Simulation summary

With DFT (LDA), we obtain for Ir6PtNi intermetallic (P-6m2, hexagonal) a density of states within about 0.2 eV of the Fermi level of 1.697 states/eV per atom. Calculations on romarchite (tin(II) oxide) with rev-vdW-DF2 yield an energy relative to the Cmc21 structure of -118.6 meV/atom.